We ran r2SCAN+U+rVV10 on triclinic FeKH4P4O14 [P-1] and found that its exfoliation energy without relaxing the layer is 97.7 meV/Å², its layer spacing in the crystal is 7.62 Å and its shortest contact between layers is 1.51 Å.
We ran r2SCAN+rVV10 on monoclinic mercury gold selenide (HgAuSe) [C2/m] and found that its exfoliation energy without relaxing the layer is 36.0 meV/Å², its layer spacing in the crystal is 2.46 Å and its shortest contact between layers is 3.19 Å.
When AgZnBi [C2/m] is calculated with r2SCAN+rVV10, the exfoliation energy without relaxing the layer is 42.8 meV/Å², the layer spacing in the crystal is 7.20 Å and the shortest contact between layers is 3.54 Å.
When monoclinic ZrIn2I4Cl2 [C2/m] is calculated with r2SCAN+rVV10, the exfoliation energy without relaxing the layer is 16.1 meV/Å², the layer spacing in the crystal is 6.24 Å and the shortest contact between layers is 3.55 Å.